Calculated properties

We ran transition-state theory on rev-vdW-DF2//r²SCAN+rVV10 on the reaction MoCl5 → MoCl4* + Cl* at a full inhibitor layer of benzotriazole (bound by benzotriazole + OH* → C6H4N3* + H2O; 3.6 per nm²) on amorphous Al2O3 with 7.2 OH per nm² (1.11 nm² cell, gas at 10 Pa) (remark: not checked against measurements; a structure isn't fully relaxed; from a constrained structure, not a true saddle; one patch of a glass that a learned potential made; the final products' energy is unknown; the slab has a lower form; the top may be a constrained point on the way into the layer; with estimated vibrations) and found that its log10(net TOF / s⁻¹) at 250 °C, without competing reactions is -32.4, its log10(net TOF / s⁻¹) at 400 °C, without competing reactions is -25.7 and its log10(net TOF / s⁻¹) at 550 °C, without competing reactions is -21.5.
We ran transition-state theory on HSE06-D3(BJ)//r²SCAN+rVV10 on the reaction N-H* + SiH(NMe2)3 → N-Si(NMe2)3* + H2 (SiH(NMe2)3 = tris(dimethylamino)silane) on amorphous Si3N4 with 4.3 NH2 and 4.3 NH per nm² (1.16 nm² cell, gas at 10 Pa) (remark: r2SCAN+rVV10 missed its lab check on sticking probabilities; its edge-sharing tetrahedra may be unusually reactive; one patch of a glass that a learned potential made; the adsorbed and transition states count from slightly different forms of the surface; the slab has a lower form; with estimated vibrations) and found that its log10(net TOF / s⁻¹) at 150 °C, without competing reactions is -13.8, its log10(net TOF / s⁻¹) at 250 °C, without competing reactions is -11.7, its log10(net TOF / s⁻¹) at 350 °C, without competing reactions is -10.2 and its log10(net TOF / s⁻¹) at 450 °C, without competing reactions is -9.1.
When the reaction [C2H3O2]* + HfCp(OMe)3 → OMe* + [C2H3O2]Hf(C5H5)(OMe)2* (HfCp(OMe)3 = (cyclopentadienyl)trimethoxohafnium) at a full inhibitor layer of acetic acid (bound by AcOH → C2H3O2* + ½ H2; 7.4 per nm²), less one molecule per cell, on bare tungsten(110) (1.48 nm² slab cell, gas phase at 10 Pa) is calculated with transition-state theory on rev-vdW-DF2//r²SCAN+rVV10 (remark: not checked against measurements; from a constrained structure, not a true saddle; the final products' energy is unknown; with estimated vibrations), the log10(net TOF / s⁻¹) at 150 °C, without competing reactions is -63.2, the log10(net TOF / s⁻¹) at 250 °C, without competing reactions is -52.5 and the log10(net TOF / s⁻¹) at 350 °C, without competing reactions is -45.3.
We ran transition-state theory on ωB97M-V//r²SCAN+rVV10 on the reaction O-[C3H9Si]* + Ru(EtCp)2 → O-Ru(EtCp)* + [C3H9Si]EtCp (Ru(EtCp)2 = bis(ethylcyclopentadienyl)ruthenium) at a full inhibitor layer of (dimethylamino)trimethylsilane (bound by SiMe3(NMe2) + H* → SiC3H9* + C2H7N; 2.5 per nm²) on amorphous HfO2 with 6.7 OH per nm² (1.19 nm² cell, gas at 10 Pa) (remark: not checked against measurements; from a constrained structure, not a true saddle; one patch of a glass that a learned potential made; the final products' energy is unknown; with estimated vibrations) and found that its log10(net TOF / s⁻¹) at 150 °C, without competing reactions is -52.2, its log10(net TOF / s⁻¹) at 250 °C, without competing reactions is -42.6 and its log10(net TOF / s⁻¹) at 350 °C, without competing reactions is -36.1.
When the reaction Ru(tmm)(CO)3 → Ru(tmm)(CO)2* + CO* (Ru(tmm)(CO)3 = tricarbonyl(trimethylenemethane)ruthenium) at a full inhibitor layer of 3-hexyne (bound by hexyne → C6H9* + ½ H2; 3.3 per nm²) on bare Mo(110) (1.54 nm² cell, gas at 10 Pa) is calculated with transition-state theory on optB88-vdW//r²SCAN+rVV10 (remark: not checked against measurements; from a constrained structure, not a true saddle; with estimated vibrations), the log10(net TOF / s⁻¹) at 150 °C, without competing reactions is -16.9, the log10(net TOF / s⁻¹) at 250 °C, without competing reactions is -14.2 and the log10(net TOF / s⁻¹) at 350 °C, without competing reactions is -12.4.
We ran transition-state theory on rev-vdW-DF2//r²SCAN+rVV10 on the reaction O-[C4H12NSi]* + AlMe2(OiPr) → O-AlMe(OiPr)* + [C4H12NSi]Me (AlMe2(OiPr) = isopropoxodimethylaluminium) at a full inhibitor layer of bis(dimethylamino)dimethylsilane (bound by SiMe2(NMe2)2 + H* → SiC4H12N* + C2H7N; 2.1 per nm²) on amorphous SiO2 with 4.1 OH/nm² (1.45 nm² slab cell, gas phase at 10 Pa) (remark: not checked against measurements; one patch of a glass that a learned potential made; the slab has a lower form; with estimated vibrations) and found that its log10(net TOF / s⁻¹) at 150 °C, without competing reactions is -14.0, its log10(net TOF / s⁻¹) at 250 °C, without competing reactions is -12.0 and its log10(net TOF / s⁻¹) at 350 °C, without competing reactions is -10.6.
When the reaction Hf(NEtMe)4 → Hf(NEtMe)3* + NEtMe* (Hf(NEtMe)4 = tetrakis(ethylmethylamido)hafnium) at a full inhibitor layer of acetylacetone (enol) (bound by Hacac → C5H7O2* + ½ H2; 2.5 per nm²) on bare ruthenium(0001) (1.57 nm² slab cell, gas phase at 10 Pa) is calculated with transition-state theory on r²SCAN+rVV10 (remark: not checked against measurements; the inhibitors move aside, over an unknown barrier; with estimated vibrations), the log10(net TOF / s⁻¹) at 150 °C, without competing reactions is -13.5, the log10(net TOF / s⁻¹) at 250 °C, without competing reactions is -12.3 and the log10(net TOF / s⁻¹) at 350 °C, without competing reactions is -11.4.
We ran transition-state theory on rev-vdW-DF2//r²SCAN+rVV10 on the reaction Hf(NEtMe)4 → Hf(NEtMe)3* + NEtMe* (Hf(NEtMe)4 = tetrakis(ethylmethylamido)hafnium) at a full inhibitor layer of butylphosphonic acid (bound by BuPO3H2 → PC4H10O3* + ½ H2; 5.4 per nm²) on bare Cu(111) (1.48 nm² cell, gas at 10 Pa) (remark: not checked against measurements; a surface atom is drawn up, over an unknown barrier; from a constrained structure, not a true saddle; its electronic state is in doubt; the final products' energy is unknown; with estimated vibrations) and found that its log10(net TOF / s⁻¹) at 150 °C, without competing reactions is -43.7, its log10(net TOF / s⁻¹) at 250 °C, without competing reactions is -36.4 and its log10(net TOF / s⁻¹) at 350 °C, without competing reactions is -31.5.